Simulation summary

Crystal, System, Method, Remark, Result
InAs (F-43m) with Sc on 6.25% of the In sites (1.1×10²¹ cm⁻³), "periodic array of neutral dopants, at the undoped r2SCAN+rVV10 lattice, no spin-orbit coupling", HSE06 on r²SCAN geometries, not checked against measurements, cell volume times rms matrix element of the dopant potential between conduction states separated by 1.03 Å⁻¹ and lying 1.19 eV from the band edge 96 eV Å³
amorphous 2:1:3 indium-gallium-zinc oxide, "Zn atom (bonded to 4 O; 3.97 Å from the defect) at interstitial H (charge +1; as a hydroxyl; nearest metals Zn at 2.4 Å, Zn at 2.4 Å, In at 2.7 Å, In at 2.8 Å and In at 2.8 Å)", r²SCAN, "not checked against measurements; a learned potential made the glass; without the cell's charged background, about 0.2 eV higher per unit of positive charge; with the core hole its sign may differ", initial-state ΔBE(Zn 1s) vs. the Zn mean in the defect-free film 0.29 eV; change in the atom's initial-state Zn 1s binding energy on introducing the defect 0.03 eV
gas-phase dissociative ionization e⁻ + CH2OMe → CH3OCH + H⁺ + 2 e⁻, parent molecule: methoxymethyl radical, ωB97M-V//ωB97X-D3(BJ), not checked against measurements, 0 K thermochemical limit for the reaction 16.83 eV
Si(110) covered by a monolayer of hydrogen (one atom bound to each uppermost Si), "reaction Si-H* + SiMe3(NMe2) → Si-SiMe3* + HNMe2 (SiMe3(NMe2) = (dimethylamino)trimethylsilane), lateral cell area: 1.25 nm²", r²SCAN+rVV10, this method missed its lab check on barriers; a higher saddle may lie on the way; the saddle covers only part of the step, activation energy Ea referenced to the adsorbed state 1.63 eV; ETS relative to the separated reactants 1.21 eV
N dangling bond (backed by two Si) with S in place of the N near the interface of Si3N4 on Si(001), "a-Si3N4 side of interface 2, d = 0.6 Å", HISS, one site in one model; not checked against measurements, passivation reaction energy (negative if exothermic) exchanging atoms with orthorhombic S8 and N2 molecules (Fermi level at mid-gap of Si) 0.87 eV
an isolated pair of neutral S and Tl atoms, "lowest electronic state found, spin-unrestricted", scalar-relativistic PBE0, unlike r2SCAN's, number of excess majority-spin electrons at a distance of 0.3 Å 1
interstitial hydrogen close to the interface between pseudomorphic Al0.5Ga0.5N and GaN(0001), "2.4 Å into the Al0.5Ga0.5N from interface 1, the Ga face, (0001), of GaN against Al0.5Ga0.5N, bonded to 1 N at charge +1, bonded to 2 Al + 1 Ga at charge -1, Fermi level at the VBM of GaN, against H2 molecules", HSE, one site in one model; not checked against measurements, E^f (q = 0) 2.98 eV; E^f (q = -1) 4.89 eV
a-InGaZnO4 functionalized with OH at 6.9 groups/nm², "surface Zn atom (bonded to 4 O; 2.6 Å below the adsorbate-free surface's top heavy atom; one of 2 alike) beside reacted SiMe3Cl (split into C3H9Si (on O) and Cl (on In)), adsorbed at a surface density of 0.86 × 10¹⁴ per cm²", HSE06 ΔSCF on r²SCAN+rVV10 geometries, "its lab check passed, but had no case like this; one small patch, and a learned potential made the glass; the surface is metastable, as it has a lower form; its calibration, in a metal, may not carry over; other products may be lower", BE(Zn 2p3/2) relative to E_vac of the surface prior to adsorption (single-line experimental calibration) 1026.25 eV